Calculated properties

## V2GaO6 (C2/m)
TPSS results
total magnetic moment per atom: 0.1 μB/atom

## FeRu2 (I4/mmm, tetragonal)
WC results
total magnetic moment per atom: 0.0 μB/atom

## Co2Fe3Ni2 (R3m, rhombohedral)
DFT-PBEsol results
total magnetic moment per atom: 1.2 μB/atom

## TaVZr2Se8 (P-1, triclinic)
rVV10 results
total magnetic moment per atom: 0.2 μB/atom

## Ba2LaRuO6 (R-3, rhombohedral), uniaxial [0001] strain of +3%
DFT-HSE06 results
total magnetic moment per atom: 0.3 μB/atom

## FePd2Ni5 (I4/mmm, tetragonal), under an applied pressure of 1.5 GPa
AM05 results
total magnetic moment per atom: 0.8 μB/atom

## ordered MnS0.5Se0.5 (I41/amd, tetragonal)
PBEsol+SOC results
remark: not the ground state
total magnetic moment per atom: 2.4 μB/atom

## CoIn2TiO6 (R3, rhombohedral), +2.25% equibiaxial strain in (0001)
DFT-HSE06 results
total magnetic moment per atom: 0.3 μB/atom

## LiFePb2O6 (I4/m, tetragonal)
LDA+U results
total magnetic moment per atom: 0.2 μB/atom

## C12H14MnN4O14 (P-1), at 1.5 GPa
PBE0-1/3 results
total magnetic moment per atom: 0.1 μB/atom

## CoPtRu6Si8 (Pm)
DFT-PBEsol results
total magnetic moment per atom: 0.0 μB/atom

## MnTe2 (R-3m, rhombohedral), under biaxial strain of -2.4% in the (0001) plane, other dimensions fixed
r2SCAN+rVV10 results
total magnetic moment per atom: 1.1 μB/atom

## Sr2FeTaO6 (Fm-3m, cubic)
SCAN results
total magnetic moment per atom: 0.5 μB/atom

## CoNi3 (P4/nmm, tetragonal)
DFT-PBEsol results
total magnetic moment per atom: 0.9 μB/atom
measured: CoNi3 (Fm-3m): saturation moment per atom 0.9 μB (extrapolated to 0 K and infinite field, magnetic induction)

## LaCuSb2O7Cl (P4/mmm, tetragonal), under an applied pressure of 12 GPa
WC results
total magnetic moment per atom: 0.0 μB/atom

## CrN (I4/mmm, tetragonal), +2% equibiaxial strain in (110)
DFT-r2SCAN results
total magnetic moment per atom: 0.0 μB/atom

## NpAsTe (P4/nmm), +1% uniaxial strain along [001]
DFT-PBEsol results
total magnetic moment per atom: 1.2 μB/atom

## MnCr2SiSe6 (R3, rhombohedral), +2% equibiaxial strain in (0001)
DFT (LDA) results
total magnetic moment per atom: 1.1 μB/atom

## VCo6Ge6 (P6/mmm, hexagonal)
DFT-PBEsol results
total magnetic moment per atom: 0.1 μB/atom

## UFe2Si2 (I4/mmm, tetragonal), +0.75% equibiaxial strain in (001)
LDA (VWN) results
total magnetic moment per atom: 0.0 μB/atom

## Zr2MoCoIr2Si3 (Amm2, orthorhombic)
DFT-r2SCAN results
total magnetic moment per atom: 0.2 μB/atom

## CoP2O6 (P-31m, trigonal), keeping the CoAs2O6 lattice
DFT-r2SCAN results
total magnetic moment per atom: 0.3 μB/atom

## HfTiVTe6 (P3m1, trigonal)
HSE06+D3(BJ) results
total magnetic moment per atom: 0.1 μB/atom

## SbRuO3 (Pm-3m, cubic)
revTPSS results
remark: doubtful
total magnetic moment per atom: 0.2 μB/atom

## MnPdO4 (C2/m, monoclinic)
mBJ results
total magnetic moment per atom: 0.5 μB/atom

## VAu3 (Pm-3m)
PBEsol+SOC results
total magnetic moment per atom: 0.8 μB/atom

## FeRh2In (P4/mmm, tetragonal), uud state
DFT-PBEsol results
total magnetic moment per atom: 0.4 μB/atom

## MnFe6Ga6 (Immm, orthorhombic)
TM results
total magnetic moment per atom: 1.2 μB/atom

## Co3IrNi2 (P2/m, monoclinic)
MS1 results
total magnetic moment per atom: 1.2 μB/atom

## Co5Ni3 (I-4m2, tetragonal)
DFT-r2SCAN results
total magnetic moment per atom: 1.4 μB/atom

## BaIrPtO6 (P312, trigonal), +1% equibiaxial strain in (0001)
r2SCAN+rVV10 results
total magnetic moment per atom: 0.3 μB/atom

## Cr2ZrS4 (C2/m, monoclinic), ferromagnetic configuration
DFT (LDA) results
total magnetic moment per atom: 0.9 μB/atom